Calculated properties

crystal, symmetry, case, functional, remark, result
the reaction Ti(Cp)* → Ti(cyclo[CCHCHCHCH])* + H* on Al-terminated γ-TiAl(110), -, -, rev-vdW-DF2, this method puts whole depositions too far uphill, reaction energy with each species adsorbed separately 0.28 eV
"hydroxylated monoclinic HfO2(-111) surface (2.3 terminal OH/nm², 2.3 bridging OH/nm²)", -, "C atom (bonded to 3 H and Ga; C-Ga 1.97 Å) of intact adsorbed GaMe3, adsorbate coverage of 0.76 per nm²", r2SCAN ΔSCF on r2SCAN+rVV10 geometries, "its lab check passed, but had no case like this", "EB(C 1s) (adsorbate-free surface E_vac = 0, calibrated to one experimental line) 288.33 eV"
OH-terminated amorphous Al2O3 (7.2 OH nm⁻²), -, "GaCl3 adsorbed on a full inhibitor layer of (dimethylamino)trimethylsilane (bound by SiMe3(NMe2) + H* → SiC3H9* + C2H7N; 2.7 per nm²), cell footprint 1.11 nm²", transition-state theory on r2SCAN+rVV10, not checked against measurements; one patch of a glass that a learned potential made; the slab has a lower form; with estimated vibrations, Arrhenius E_des for intact molecular desorption at 250 °C 1.36 eV; log10 of the prefactor of molecular desorption in s⁻¹ at 250 °C 18.1; common logarithm of k_des in s⁻¹ for the molecularly adsorbed species leaving intact at 150 °C 1.9; common logarithm of k_des in s⁻¹ for the molecularly adsorbed species leaving intact at 250 °C 5.0; common logarithm of k_des in s⁻¹ for the molecularly adsorbed species leaving intact at 350 °C 7.1
bulk ZnO, P63mc, etch reaction ZnO(s) + 2 HCl(g) + 2 NH3(g) → ZnCl2(NH3)2(g) + H2O(g), r2SCAN+rVV10, -, total reaction energy per atom removed -1.74 eV